Within HSE06, Ga on Si's site next to Ga on Si's site in 4H-SiC (space group P63mc) (in its lowest form at each charge) (remark: the pair may not be bound; not checked against measurements) is found to have a transition level above the valence band top at a hydrostatic volume change of -1.5% (-1/-2) of 1.103 eV, a transition level above the valence band top at a hydrostatic volume change of +1.5% (-1/-2) of 1.075 eV, a transition level above the valence band top at -2% biaxial strain in the (001) plane (-1/-2) of 1.141 eV, a transition level above the valence band top at +2% biaxial strain in the (001) plane (-1/-2) of 0.890 eV, a transition level above the valence band top at -1% strain under uniaxial stress along [100] in the most favourable orientation (-1/-2) of 1.112 eV and a transition level above the valence band top at +1% strain under uniaxial stress along [100] in the most favourable orientation (-1/-2) of 1.063 eV.